DFT results

trigonal Pb3Zn3WO6(PO4)2 in P321 by DFT (r2SCAN) (remark: signs depend on the cell's orientation) => piezoelectric tensor component e11 0.60 C/m2, piezoelectric tensor component e14 -0.05 C/m2
tetragonal Al2CS in I-42d by DFT (r2SCAN) (remark: signs depend on the cell's orientation) => piezoelectric tensor component e14 0.04 C/m2, piezoelectric tensor component e36 0.15 C/m2
wurtzite LiCl by DFT (r2SCAN) (remark: signs depend on the cell's orientation) => piezoelectric tensor component e15 -0.13 C/m2, piezoelectric tensor component e31 -0.18 C/m2, piezoelectric tensor component e33 0.38 C/m2
tetragonal Nb2FePdSn2 in I-42d by DFT (r2SCAN) (remark: signs depend on the cell's orientation) => piezoelectric tensor component e14 1.47 C/m2, piezoelectric tensor component e36 2.02 C/m2
orthorhombic BaCaMgSbAs in Cmc21 by r2SCAN+rVV10 and r2SCAN (remark: signs depend on the cell's orientation) => piezoelectric tensor component e15 0.14 C/m2, piezoelectric tensor component e24 0.24 C/m2, piezoelectric tensor component e31 -0.02 C/m2, piezoelectric tensor component e32 0.23 C/m2, piezoelectric tensor component e33 -0.02 C/m2
monoclinic BaSc2F8 in C2 by DFT (r2SCAN) (remark: signs depend on the cell's orientation) => piezoelectric tensor component e34 -0.18 C/m2, piezoelectric tensor component e36 -0.24 C/m2
orthorhombic Cu2MnSiS4 in Pmn21 by r2SCAN and PBEsol+U (remark: signs depend on the cell's orientation) => piezoelectric tensor component e15 -0.05 C/m2, piezoelectric tensor component e24 -0.09 C/m2, piezoelectric tensor component e31 -0.18 C/m2, piezoelectric tensor component e32 -0.14 C/m2, piezoelectric tensor component e33 0.31 C/m2
orthorhombic NH4LiBeF4 in Pna21 by DFT (r2SCAN) (remark: signs depend on the cell's orientation) => piezoelectric tensor component e15 0.08 C/m2, piezoelectric tensor component e24 0.26 C/m2, piezoelectric tensor component e31 0.16 C/m2, piezoelectric tensor component e32 0.38 C/m2, piezoelectric tensor component e33 0.03 C/m2
Bi2CuScS5 in Cmc21 by DFT (r2SCAN) (remark: signs depend on the cell's orientation) => piezoelectric tensor component e15 -1.50 C/m2, piezoelectric tensor component e24 -0.10 C/m2, piezoelectric tensor component e31 -0.35 C/m2, piezoelectric tensor component e32 0.06 C/m2, piezoelectric tensor component e33 -1.19 C/m2
monoclinic ScV2O6 in Cm by r2SCAN+U and HSE06 (remark: signs depend on the cell's orientation) => piezoelectric tensor component e31 0.04 C/m2, piezoelectric tensor component e32 0.51 C/m2, piezoelectric tensor component e33 -0.06 C/m2, piezoelectric tensor component e35 -0.08 C/m2
orthorhombic ordered GeTe0.5Se0.5 in Pmc21 by r2SCAN+rVV10 and r2SCAN (remark: signs depend on the cell's orientation) => piezoelectric tensor component e15 -3.35 C/m2, piezoelectric tensor component e24 -3.42 C/m2, piezoelectric tensor component e31 -0.90 C/m2, piezoelectric tensor component e32 0.15 C/m2, piezoelectric tensor component e33 -0.31 C/m2
trigonal Y6ZnSi2S14 in P3 by DFT (r2SCAN) (remark: signs depend on the cell's orientation) => piezoelectric tensor component e11 -0.04 C/m2, piezoelectric tensor component e14 0.05 C/m2, piezoelectric tensor component e15 0.22 C/m2, piezoelectric tensor component e22 -0.02 C/m2, piezoelectric tensor component e31 0.47 C/m2, piezoelectric tensor component e33 -2.15 C/m2
FeGa2(PO4)3 in C2 by r2SCAN+U and HSE06 (remark: signs depend on the cell's orientation) => piezoelectric tensor component e34 0.03 C/m2, piezoelectric tensor component e36 -0.02 C/m2
Ba5Re3O15Cl in P63cm by DFT (r2SCAN) (remark: signs depend on the cell's orientation) => piezoelectric tensor component e15 -0.22 C/m2, piezoelectric tensor component e31 0.16 C/m2, piezoelectric tensor component e33 -0.32 C/m2
monoclinic Ga2Te3 in Cc by r2SCAN+rVV10 and r2SCAN (remark: signs depend on the cell's orientation) => piezoelectric tensor component e11 -0.16 C/m2, piezoelectric tensor component e12 0.06 C/m2, piezoelectric tensor component e13 -0.01 C/m2, piezoelectric tensor component e15 -0.06 C/m2, piezoelectric tensor component e24 0.07 C/m2, piezoelectric tensor component e26 0.02 C/m2
K5Pr4Si4O16F in I-4 by DFT (r2SCAN) (remark: signs depend on the cell's orientation) => piezoelectric tensor component e14 0.01 C/m2, piezoelectric tensor component e15 0.04 C/m2, piezoelectric tensor component e31 -0.19 C/m2, piezoelectric tensor component e36 -0.06 C/m2
monoclinic InAl2P3 in Cc by DFT (r2SCAN) (remark: signs depend on the cell's orientation) => piezoelectric tensor component e11 -0.03 C/m2, piezoelectric tensor component e12 0.02 C/m2, piezoelectric tensor component e13 0.01 C/m2, piezoelectric tensor component e15 -0.01 C/m2, piezoelectric tensor component e24 -0.02 C/m2, piezoelectric tensor component e26 0.03 C/m2
triclinic MnGa2SeS3 in P1 by r2SCAN and HSE06 (remark: signs depend on the cell's orientation) => piezoelectric tensor component e21 -0.01 C/m2, piezoelectric tensor component e22 -0.02 C/m2, piezoelectric tensor component e23 -0.01 C/m2, piezoelectric tensor component e24 0.00 C/m2, piezoelectric tensor component e25 0.08 C/m2, piezoelectric tensor component e26 -0.01 C/m2
monoclinic ordered CuTe0.5S1.5 in Cc by DFT (r2SCAN) (remark: signs depend on the cell's orientation) => piezoelectric tensor component e31 0.32 C/m2, piezoelectric tensor component e32 0.26 C/m2, piezoelectric tensor component e33 0.72 C/m2, piezoelectric tensor component e35 0.19 C/m2
hexagonal InTa7O19 in P-6c2 by DFT (r2SCAN) (remark: signs depend on the cell's orientation) => piezoelectric tensor component e22 -0.24 C/m2
monoclinic SbB3O6 in C2 by DFT (r2SCAN) (remark: signs depend on the cell's orientation) => piezoelectric tensor component e34 -0.55 C/m2, piezoelectric tensor component e36 -0.17 C/m2
GaAsO4 in C2221 by DFT (r2SCAN) (remark: signs depend on the cell's orientation) => piezoelectric tensor component e14 -0.22 C/m2, piezoelectric tensor component e25 -0.20 C/m2, piezoelectric tensor component e36 -0.03 C/m2
In4Sn3O12 in P1 by DFT (r2SCAN) (remark: signs depend on the cell's orientation) => piezoelectric tensor component e21 0.18 C/m2, piezoelectric tensor component e22 -0.45 C/m2, piezoelectric tensor component e23 0.35 C/m2, piezoelectric tensor component e24 -0.10 C/m2, piezoelectric tensor component e25 -0.18 C/m2, piezoelectric tensor component e26 0.26 C/m2
monoclinic LaScGe2O7 in C2 by DFT (r2SCAN) (remark: signs depend on the cell's orientation) => piezoelectric tensor component e34 -0.87 C/m2, piezoelectric tensor component e36 0.35 C/m2